First-principles data

With GFN1-xTB (tight binding), we obtain for GeC$_{4}$Si$_{3}$ (space group P3m1, trigonal) an energy of mixing from Ge5Si3 and C5Si3 in the P3m1 structure of -112.3 meV/atom.